Crystal	Symmetry	Method	Magnetic moment [μB per atom]
Mg2B5	P6/m	r²SCAN	0.00
tetragonal Cu5C2S	I4/mmm, no. 139	r²SCAN	0.00
orthorhombic Sn3In2Si2	Cmc21, no. 36	r²SCAN	0.00
tetragonal GaIr2RuMn4	I-4m2, no. 119	r²SCAN	0.00
Pb7C2	C2/m	r²SCAN	0.00
orthorhombic MoAlSiO5	Pmc21, no. 26	r²SCAN	0.00
tetragonal GaZn2SbN4	I-4, no. 82	r2SCAN+rVV10	0.00
monoclinic Mo2BiO7	P21/m, no. 11	r2SCAN+rVV10	0.00